Simulation summary

PBEsol gives F6 Re1 Sr1 (R-3, No. 148) (remark: without LO-TO splitting) a highest Γ-point phonon frequency of 649 cm-1. PBEsol gives La1 Ni2 Sc1 Sn2 (P-3m1, No. 164) (+1.5% shear strain between [11-20] and [0001]) (remark: without LO-TO splitting) a highest Γ-point phonon frequency of 233 cm-1.